Calculated properties

formula & space group & theory & energy of formation [eV per atom] \\
\hline
Ti$_3$Rh$_2$In$_3$ & P$\bar{6}$2m & DFT-r2SCAN & -0.56 \\